First-principles data

## NbSSe, Br-for-Se substitution in a sheet, 25% Br
RPBE results
remark: doubtful
vacuum work function: 5.63 eV

## TlBi(1 1 0) surface (F-43m), 12.4 Å film
DFT-PBE results
vacuum work function: 4.19 eV

## hcp Rh(11-20) surface (P63/mmc), 5.5 Å film
DFT-PBEsol results
vacuum work function: 4.76 eV
lab value: Rh (fcc, Fm-3m): work function 4.75 eV (polycrystal)

## C54-TiSi2(0 1 0) surface, 10.2 Å film
DFT-PBE results
vacuum work function: 4.59 eV
lab value: TiSi2 (Fddd): work function 3.95 eV